Simulation summary

Compound; Space group; Functional; Remark; Formation energy [eV per atom]
Fe₂Pt₅Ni₂Si; P4/mmm; OFR2; doubtful; -0.17